crystal, system, method, remark, result
gas-phase protolysis Ti(N(CH3)2)3Cp + HI → Ti(N(CH3)2)2CpI + HN(CH3)2, -, r2SCAN-D4//ωB97X-D3(BJ), the same calculation in ωB97M-V missed its lab check on activation energies, "transition-state enthalpy at 298 K (relative to the separated reactants, singlet path, step 2 of 2) -89.7 kJ/mol"
ligand-exchange pathway from MoH(O)2Br + AlH3 to MoH2(O)2 + AlH2Br in the gas phase, -, CCSD(T)//ωB97X-D3(BJ), "not checked against measurements; its basis overbinds saddles with such heavy atoms, so the barrier is probably too low", "transition-state enthalpy at 298 K (relative to the separated reactants, singlet path, step 1 of 2) -87.3 kJ/mol"
ligand-exchange pathway from IrF6 + Ga(CH3)3 to Ir(CH3)F5 + Ga(CH3)2F in the gas phase, -, PBE0-D3(BJ)//ωB97X-D3(BJ), not checked against measurements; DFT didn't confirm the whole path; strong spin-orbit coupling is left out, "transition-state enthalpy at 298 K (relative to the separated reactants, quartet path, step 2 of 2) -86.0 kJ/mol"
ligand-exchange pathway from IrHF5 + AlH3 to IrH2F4 + AlH2F in the gas phase, -, r2SCAN-D4//ωB97X-D3(BJ), not checked against measurements; strong spin-orbit coupling is left out, "transition-state enthalpy at 298 K (relative to the separated reactants, quartet path, step 1 of 2) -245.8 kJ/mol"
gas-phase formation of CH3Si(CH3)2PH2 and HCl from SiCl(CH3)3 and PH3 by protonolysis, -, PBE0-D3(BJ)//ωB97X-D3(BJ), the same calculation in ωB97M-V missed its lab check on activation energies, "transition-state enthalpy at 298 K (relative to the separated reactants, singlet path, step 1 of 2) 121.6 kJ/mol"
the gas-phase reaction Si(OCH3)3(CH2CH2CH3) + cyclo[NHSiH2NHSiH2] → Si(OCH3)2(CH2CH2CH3)(NHSiH2NHSiH2OCH3), second reactant: a molecular model of a silazane ring of two Si; surface modeled: silicon nitride, ωB97M-V//ωB97X-D3(BJ), not checked against measurements; a structure keeps a stray imaginary mode; a lower saddle may exist, "transition-state enthalpy at 298 K (relative to the separated reactants, singlet path, step 2 of 2) 10.4 kJ/mol"
ligand-exchange pathway from Ti(CH3)Cl3 + Al(C2H5)3 to Ti(C2H5)Cl3 + Al(C2H5)2(CH3) in the gas phase, -, ωB97M-V//ωB97X-D3(BJ), not checked against measurements, "transition-state enthalpy at 298 K (relative to the separated reactants, singlet path, step 2 of 2) 4.3 kJ/mol"
insertion NbF5(g) + GeH2(g) → Nb(GeH2F)F4(g), -, ωB97M-V//ωB97X-D3(BJ), this method missed its lab check on activation energies, "transition-state enthalpy at 298 K (relative to the separated reactants, singlet path, step 2 of 2) -64.7 kJ/mol"
the gas-phase ligand exchange YCl3 + SiH2Cl2 → YHCl2 + SiHCl3, -, CCSD(T)//ωB97X-D3(BJ), "not checked against measurements; its basis overbinds saddles with such heavy atoms, so the barrier is probably too low", "transition-state enthalpy at 298 K (relative to the separated reactants, singlet path, step 1 of 2) 36.8 kJ/mol"
gas-phase ligand exchange Pt(acac)2 + Al(CH3)2Cl → Pt(acac)Cl + Al(acac)(CH3)2, acac: acetylacetonate, r2SCAN-D4//ωB97X-D3(BJ), not checked against measurements, "transition-state enthalpy at 298 K (relative to the separated reactants, singlet path, step 2 of 2) -80.9 kJ/mol"
gas-phase protolysis Ti(CH3)2Cp2 + HI → Ti(CH3)Cp2I + CH4, -, PW6B95-D3(BJ)//ωB97X-D3(BJ), the same calculation in ωB97M-V missed its lab check on activation energies, "transition-state enthalpy at 298 K (relative to the separated reactants, singlet path, step 1 of 2) -3.6 kJ/mol"
the gas-phase ligand exchange Co(Me-amd)2 + SiH2Cl2 → Co(Me-amd)Cl + SiH2ClN(C(CH3)(NCH3))(CH3), "Me-amd: N,N'-dimethylacetamidinate", PBE0-D3(BJ)//ωB97X-D3(BJ), not checked against measurements; DFT didn't confirm the whole path, "transition-state enthalpy at 298 K (relative to the separated reactants, quartet path, step 2 of 2) -36.1 kJ/mol"
gas-phase ligand exchange Cu(hfac)(cod) + AlH3 → CuH(cod) + AlH2(hfac), "cod: 1,5-cyclooctadiene, hfac: hexafluoroacetylacetonate", r2SCAN-D4//ωB97X-D3(BJ), not checked against measurements, "transition-state enthalpy at 298 K (relative to the separated reactants, singlet path, step 2 of 2) -119.0 kJ/mol"